[r²SCAN] Zn_Al substitution at the Σ3 (112)[11̄0] STGB in CsCl-type RuAl, solute coverage 1.15 atoms/nm² (remark: not checked against measurements): E_seg at the most stable site vs. the same site type in bulk RuAl (negative if bound) = -0.29 eV